HSE06 hybrid DFT predicts that wurtzite AlN with In on 8.33% of the cation sites and La on 8.33% of the cation sites (stress-free, one quasi-random Al40In4La4N48 cell) (remark: the same calculation in r2SCAN+rVV10 missed its lab check) has a high-frequency dielectric constant perpendicular to the c axis of 4.72 and an ε<sub>∞</sub>,∥ of 4.84.